Computed values

Formula & Space group & System & Method & Remark & Volume [Å³ per atom] \\
\hline
tetragonal PtAlIn & P4/nmm, tetragonal & [100] axis strained uniaxially by +1.5% & r2SCAN & - & 19.5 \\
tetragonal CrVNbN3 & I4mm, tetragonal & - & r2SCAN & doubtful & 9.7 \\
rhombohedral YNiAl4Ge2 & R-3m, rhombohedral & - & PET-OMat-S (machine-learned potential) & - & 18.8 \\
tetragonal Ba5In & P4/mmm, tetragonal & [100] axis strained uniaxially by -1% & PBEsol & - & 51.0 \\